Crystal & Space group & System & Theory & Result & expt. \\
\hline
HfSi$_{3}$O$_{8}$ & C2 & -1.6% [001] uniaxial strain & PBE & electron effective mass 0.60 mₑ & - \\
Ru$_{2}$ClBr$_{5}$ & Amm2 & -0.5% [100] uniaxial strain & PBE & electronic DOS in a window of about ±0.2 eV centered on the Fermi energy 0.718 states/eV per atom & - \\
YScTa$_{2}$O$_{8}$ & C2 & - & MACE-MPA-0 (machine-learned potential) & bulk modulus K 156 GPa & - \\
Hf$_{3}$TiO$_{8}$ & Amm2 & - & PET-OMat-S (machine-learned potential) & volume 11 Å^3/atom & - \\
LaScAl2O6 & R32 & - & PBEsol & electron effective mass 2.06 mₑ & - \\
MnFeCu$_{3}$Ni$_{3}$ & P-4m2 & in the MnFePd$_{3}$Ni$_{3}$ lattice & PBEsol & electronic DOS in a window of about ±0.2 eV centered on the Fermi energy 0.954 states/eV per atom; spin polarisation in the vicinity of the Fermi level -64.25 %; largest atomic spin magnetic moment 3.642 μB & - \\
SrZnTaO$_{4}$ & I4mm & - & optB86b-vdW & electronic DOS in a window of about ±0.2 eV centered on the Fermi energy 0.325 states/eV per atom & - \\
SiGe & Pmma & - & PET-OMAD-S (machine-learned potential) & lowest optical phonon frequency at Γ (imaginary shown as negative) 93.84 cm-1 & - \\
Sc$_{2}$InAlN$_{4}$ & P4/mmm & - & PBEsol & hole effective mass (harmonic mean over directions) 0.282 mₑ; Voigt–Reuss–Hill shear modulus 139.1 GPa; Hill Young's modulus E$_{H}$ 338.9 GPa; elastic stiffness c11 417.5 GPa; elastic stiffness c12 75.02 GPa & - \\
alpha-Ti & - & +1.6% equibiaxial strain in (0001) & PBEsol & length of lattice vector a 2.943 Å; lattice parameter c 4.518 Å; crystal density 4.691 g cm⁻³; mean distance to the closest neighbouring atom 2.827 Å; shortest Ti–neighbor distance in the first coordination shell 2.827 Å; longest Ti bond length in the first coordination shell 2.943 Å & unstrained Ti (hcp, P63/mmc): a = 2.95, c = 4.69 Å (298 K); unstrained Ti (α, hexagonal, P63/mmc): density = 4.5 g/cm³ \\
Ba$_{2}$FeNbO$_{6}$ & P4/mmm & +0.8% equibiaxial strain in (001) & PBEsol & volume 13 Å^3/atom & - \\
wurtzite AlSb & P63mc & +1.2% biaxial strain in the (0001) plane & PBE+D4 & total energy per atom referenced to zero strain 3.160 meV/atom; average in-plane stress (tensile positive) 1.411 GPa & - \\